formula, symmetry, system, functional, remark, quadrupole coupling eQVzz/h of ¹¹⁵In [MHz], net spin on the atom (in its Voronoi cell) [electrons]
indium gallium zinc oxide, P2/m, "technetium-on-gallium substitution, Ga and Zn ordered in rows, charge +2, spin 1, about Cs symmetry, nucleus: In with 6 O at 2.15 to 2.31 Å, 3.67 Å from the atom with the most spin", DD-PBE0 on HSE06 geometries, -, 220, 0.004
bixbyite In2O3, "Ia-3, cubic", "interstitial oxygen (O_i), charge -1, spin 1/2, about C1 symmetry, nucleus: In with 7 O at 2.18 to 2.43 Å, 2.43 Å from the atom with the most spin", PBEsol on HSE06 geometries, this charge is never the stable one, 117, -0.003